DFT results

crystal  space group  system  functional  result  experimental value
CMn2  P-3m1  -  DFT-HSE06  density of states within about 0.2 eV of the Fermi level 0.344 states/eV per atom; spin polarisation near the Fermi level -39.11 %; shear modulus (Hill average) 82.40 GPa; Young's modulus (Hill average) 201.6 GPa; elastic constant C11 309.9 GPa; elastic constant C12 46.37 GPa  -
La$_2$AuCdSi$_2$  #187  -  DFT-HSE06  density of states within about 0.2 eV of the Fermi level 0.585 states/eV per atom  -
Ta$_3$W$_2$Nb$_3$  #44  -  DFT-r2SCAN  density of states within about 0.2 eV of the Fermi level 1.038 states/eV per atom  -
cubic perovskite SrFeO3  Pm-3m  -  rSCAN  density of states within about 0.2 eV of the Fermi level 0.165 states/eV per atom; spin polarisation near the Fermi level 16.74 %; largest spin moment on one atom 3.359 μB  ordered moment 2.7 μB (cubic perovskite, for Fe, spiral order, near-stoichiometric oxygen)
eta-AuSn4  Ccce  +1.2% uniaxial strain along [100]  revTPSS  density of states within about 0.2 eV of the Fermi level 0.460 states/eV per atom  -
WIr5  Amm2  -2.4% biaxial strain in the (100) plane  DFT-r2SCAN  density of states within about 0.2 eV of the Fermi level 0.780 states/eV per atom; energy relative to the unstrained cell 40.71 meV/atom; mean in-plane stress, positive in tension -19.67 GPa  -
GeSiC  P-3m1  -3.6% biaxial strain in the (0001) plane  GFN1-xTB (tight binding)  density of states within about 0.2 eV of the Fermi level 0.257 states/eV per atom; energy relative to the unstrained cell 42.31 meV/atom; mean in-plane stress, positive in tension -9.335 GPa  -
TaC  #189  -  AM05  density of states within about 0.2 eV of the Fermi level 0.571 states/eV per atom  -
Al$_2$NAs  #166  -  DFT-r2SCAN  density of states within about 0.2 eV of the Fermi level 0.300 states/eV per atom  -
In$_4$NAs$_2$Sb  #160  -1% uniaxial strain along [0001]  DFT-PBEsol  density of states within about 0.2 eV of the Fermi level 0.115 states/eV per atom; energy relative to the unstrained cell 0.856 meV/atom; uniaxial stress, positive in tension -0.978 GPa  -
CaRhAs  #131  -  DFT-r2SCAN  density of states within about 0.2 eV of the Fermi level 0.643 states/eV per atom  -
GaB$_4$P$_4$Sb  #44  -  vdW-DF3-opt2  density of states within about 0.2 eV of the Fermi level 0.034 states/eV per atom  -